First-principles data

## clean W(110) surface, surface W atom (bonded to H and 10 W, and to C of the adsorbate; level with the adsorbate-free surface's top heavy atom; one of 3 alike) beside reacted AlEt3 (split into C2H5Al (on W) and 2 × C2H5 (on W)), coverage 0.88 × 10¹⁴ cm⁻²
PBEsol ΔSCF on r2SCAN+rVV10 geometries results
remark: its lab check passed, but had no case like this; other products may be lower
tungsten 4f7/2 electron binding energy below the Fermi level after calibration against a single experimental peak: 31.26 eV
ΔBE(W 4f7/2) vs. the substrate peak: -0.13 eV